Computed values

Task: estimate the DFT (r2SCAN) result for Eu6In2HCl (space group Fm-3m).
Answer: largest atomic moment 6.76 μB, magnetisation 0.00 T, size of the spin polarisation at Fermi level 0.0 % and lead of parallel spins over the best other order -25 meV per magnetic atom

Task: estimate the r2SCAN+rVV10 result for La2SnTe3 (space group P21/m).
Answer: theoretical band gap 0.00 eV

Q: What does hybrid DFT (HSE06) give for silver lutetium telluride (AgLuTe2) (space group R-3m)?
A: The theoretical band gap is 1.49 eV.

Q: What does DFT (r2SCAN) give for iron cobalt silicide (Fe5Co4Si3) (space group P-3m1)?
A: The net moment is 1.33 μB/atom.

Task: estimate the r2SCAN+U+rVV10 result for rhombohedral bismuth ferrite (space group R3c).
Answer: density 8.42 g/cm³ and energy above competing phases -6 meV/atom
Measurements on it find a density of 8.331 g/cm³ (perovskite, from unit-cell volume).

Task: estimate the r2SCAN+U+rVV10 result for NaTiCl3 (space group Fddd).
Answer: net moment 0.00 μB/atom

Task: estimate the DFT-PBE result for scandium rhodium boride (Sc2Rh6B) (space group Fm-3m).
Answer: volume 14.3 Å³/atom

Q: What does r2SCAN+rVV10 give for NbVO3F3 (space group C2) (remark: the magnetic order is undecided)?
A: The net moment is 0.12 μB/atom.